Calculated properties

With DFT (PBEsol), we obtain for Cu7In (space group Fm-3m) a lowest optical phonon at the zone centre (negative if imaginary) of 78.96 cm⁻¹.
Calculations on TaNb2VN4 (space group #25) with DFT (PBEsol) yield a lowest optical phonon at the zone centre (negative if imaginary) of 184.7 cm⁻¹.
Calculations on L10 NiFe (space group P4/mmm) (+2.25% uniaxial strain along [110], other dimensions held) with DFT (PBEsol) yield a lowest optical phonon at the zone centre (negative if imaginary) of 202.5 cm⁻¹.
With DFT-LDA, we obtain for CrPd2PtNi4 (space group #123) (remark: not the ground state) a lowest optical phonon at the zone centre (negative if imaginary) of 110.4 cm⁻¹.
With DFT (PBEsol), we obtain for YLuAl2O6 (space group #123) a lowest optical phonon at the zone centre (negative if imaginary) of -264.5 cm⁻¹, a mean electronic relative permittivity of 4.694, a long-wavelength refractive index (mean over directions) of 2.167 and a birefringence (extraordinary less ordinary index) of 0.001.
Calculations on tetragonal CHN (space group I4mm) with DFT-LDA yield a lowest optical phonon at the zone centre (negative if imaginary) of 269.1 cm⁻¹.
Calculations on Ti2GaAl3 (space group R-3m) with HSE03 yield a lowest optical phonon at the zone centre (negative if imaginary) of 77.77 cm⁻¹.
Calculations on Mn5CoZn4 (space group #123) with PET-OMat-S (machine-learned potential) (remark: doubtful: it relaxed to a cell whose proportions differ from the given one's by over 8%) yield a lowest optical phonon at the zone centre (negative if imaginary) of 70.86 cm⁻¹.
Calculations on ScRu2GeSi (space group #107) with SevenNet-0 (machine-learned potential) yield a lowest optical phonon at the zone centre (negative if imaginary) of 83.84 cm⁻¹.
With MACE-MPA-0 (machine-learned potential), we obtain for Zr3Pt4Sb2As2 (space group #121) a lowest optical phonon at the zone centre (negative if imaginary) of 63.36 cm⁻¹.
Calculations on BaPd2Si2 (space group P4/nmm) with MACE-MPA-0 (machine-learned potential) yield a lowest optical phonon at the zone centre (negative if imaginary) of 43.95 cm⁻¹.
With SevenNet-0 (machine-learned potential), we obtain for BaTa2Sb2O11 (space group #8) a lowest optical phonon at the zone centre (negative if imaginary) of -50.48 cm⁻¹.
With PET-OMat-S (machine-learned potential), we obtain for NiAgAl5 (space group #160) a lowest optical phonon at the zone centre (negative if imaginary) of 54.21 cm⁻¹.
With PET-OMat-S (machine-learned potential), we obtain for Zr4CuAl (space group #123) a lowest optical phonon at the zone centre (negative if imaginary) of 84.31 cm⁻¹.
Calculations on HfFe5 (space group F-43m) with r2SCAN meta-GGA yield a lowest optical phonon at the zone centre (negative if imaginary) of 162.9 cm⁻¹.
Calculations on SrCaFeN2 (space group #12) with PET-OMat-S (machine-learned potential) (remark: not the ground state) yield a lowest optical phonon at the zone centre (negative if imaginary) of 101.2 cm⁻¹.
Calculations on Ti5Pb4 (space group #139) with MACE-MPA-0 (machine-learned potential) yield a lowest optical phonon at the zone centre (negative if imaginary) of 20.21 cm⁻¹.
With SevenNet-0 (machine-learned potential), we obtain for kotulskite (palladium monotelluride) (space group #194) a lowest optical phonon at the zone centre (negative if imaginary) of 49.37 cm⁻¹.
Calculations on FeCo4Zn2Sn (space group #123) with MACE-MPA-0 (machine-learned potential) yield a lowest optical phonon at the zone centre (negative if imaginary) of 95.03 cm⁻¹.
Calculations on CrAu8 (space group #139) with MACE-MPA-0 (machine-learned potential) yield a lowest optical phonon at the zone centre (negative if imaginary) of 58.48 cm⁻¹.
Calculations on K2AlGaS4 (space group C2) with r2SCAN meta-GGA yield a lowest optical phonon at the zone centre (negative if imaginary) of 40.62 cm⁻¹.
Calculations on ScHfNi4Si2 (space group #38) with SevenNet-0 (machine-learned potential) yield a lowest optical phonon at the zone centre (negative if imaginary) of 61.91 cm⁻¹.
Calculations on C10H10Cl4N2Pt (space group C2/m) (at 2 GPa) with r²SCAN+D3(BJ) yield a lowest optical phonon at the zone centre (negative if imaginary) of 61.62 cm⁻¹.
Calculations on C22H4F8O2 (space group #2) with rVV10 yield a lowest optical phonon at the zone centre (negative if imaginary) of 35.14 cm⁻¹.